According to RPBE on rescaled rev-vdW-DF2 geometries, Cu substituting for one Rh atom in the first layer of the Rh(100) surface (remark: the same calculation in rev-vdW-DF2 missed its lab check on pure metals) has an energy to replace one rhodium atom with copper using the elemental solids as reservoirs of -0.15 eV and an impurity segregation energy, E(this site) − E(same site type 3.7 Å deep) of -0.50 eV.
At the LC-ωPBE-D3(BJ)/SMD//B3LYP-D4 level, the aqueous reaction HBr + InCl2(AsH2)(H2O) → AsH3 + InBrCl2(H2O) (undissociated molecules at 1 mol/L in pure water, no explicit solvent) (remark: checked against only a few measurements) shows a ΔG_rxn at 25 °C of -48.9 kJ/mol.
According to rev-vdW-DF2, the reaction CH3NH2* → CH3* + NH2* on Si-terminated hexagonal MoSi2(10-11) (remark: this method missed its lab check) has a forward barrier Ea,fwd, referenced to the adsorbed reactant of 2.11 eV and an ETS − E(gas-phase reactant) of 0.82 eV.
At the ωB97M-V/SMD//B3LYP-D4 level, the process H2O + In(OH)2(AsH2)(H2O) → AsH3 + In(OH)3(H2O) in the aqueous phase (undissociated solutes at 1 mol L⁻¹ in pure water, no explicit solvent molecules) (remark: checked against only a few measurements) shows a ΔG_rxn at 25 °C of 39.3 kJ/mol and a reaction electronic energy of 62.0 kJ/mol.
According to hybrid DFT (HSE06), Cr on Si's site in 4H-SiC (P63mc) (4H polytype, charge 0, spin 1, on the quasi-cubic site of Si, about C3v symmetry, nucleus: Si with 4 C at 1.88 to 1.90 Å, 3.12 Å from the atom with the most spin, mean of 3 alike) has a ∫(ρ↑ − ρ↓) dV over the atom's Voronoi cell of 0.008 electrons, a s-orbital spin population in the atom's PAW sphere of 0.003 electrons, a l = 1 component of the spin population in the atom's PAW sphere of 0.005 electrons and a d-orbital spin population in the atom's PAW sphere of -0.001 electrons.
According to RPBE ΔSCF on r2SCAN+rVV10 geometries, an S atom (bonded to H and C, and to Ru of the surface; donating an H bond to O) of intact adsorbed MeSH on Ru(0001), with a quarter layer of O in hcp hollows (2×2) (coverage 0.99 per nm²) (remark: not checked against measurements) has a core-level S 2p3/2 binding-energy shift (relative to S bonded to H and C in gaseous MeSH, after adding the adsorbate-free surface's work function) of -0.98 eV.
At the RPBE//rev-vdW-DF2 level, *SiH3I → *SiH3 + *I on NbSi2(10-12) (Si-terminated) (remark: not checked against measurements) shows a reaction energy with each species adsorbed separately of -1.21 eV.
At the RPBE//rev-vdW-DF2 level, AlCl2I(a) → AlCl2(a) + I(a) on Al3Sc(111)-Al/Sc shows a forward barrier Ea,fwd, referenced to the adsorbed reactant of 0.11 eV and an ETS − E(gas-phase reactant) of -1.08 eV.
According to harmonic transition-state theory on rev-vdW-DF2, the reaction AlCpI2* → AlI2* + (Cp)* on Al/Ni-terminated NiAl(110) (remark: this method missed its lab check on barriers) has a log10 of the rate constant of the forward reaction in s⁻¹ at 200 °C of 8.8, a log10 of the rate constant of the forward reaction in s⁻¹ at 300 °C of 9.2, a log10 of the rate constant of the forward reaction in s⁻¹ at 400 °C of 9.5, a lg(k_rev/s⁻¹) at 300 °C, site-normalised, unit coverages of 9.8 and a log10 of the probability of reaction per surface impingement from the gas at 300 °C of 0.0.
According to LAK on r2SCAN geometries, an O atom (bonded to 1 In, 1 Ga and 2 Zn; 3.56 Å from the defect) at an O vacancy holding one H (charge +1; as H on metal; the missing O was bonded to 2 In and 2 Ga; nearest metals Ga at 1.8 Å, Ga at 2.1 Å, In at 2.5 Å, In at 2.5 Å and Zn at 3.2 Å) in amorphous In-Ga-Zn oxide (In:Ga:Zn = 4:2:3) (remark: such values missed their lab check; a learned potential made the glass) has a ¹⁷O quadrupole coupling constant (C_Q) of -2.26 MHz.
At the r2SCAN+rVV10 level, an unsupported (011) nanosheet comprising 7 cationic layers of orthorhombic Pbcn-HfO2 (Miller indices referred to a 4.9 × 5.7 × 5.2 Å cell, clean surface) (remark: not checked against measurements) shows a mean surface M–(μ_2-O) bond distance of 1.97 Å, an average q_Bader of surface O bound to 2 cations of -1.25 e, a mean surface M–(μ_3-O) bond distance of 2.06 Å and an average q_Bader of surface O bound to 3 cations of -1.31 e.
According to PBEsol + Landauer transport, the hcp Ru(0001) / L10 TiAl(101) junction (ordered bottom → top, 4:2 lateral supercell, strained ≤2.7%, close-packed directions in parallel) (remark: the same calculation in r2SCAN missed its lab check on sharp joins of pure metals; an idealized interface; its magnetic state is unsure) has a spin-up areal resistance of 2.01 fΩ m² and a spin-down resistance-area product of 2.01 fΩ m².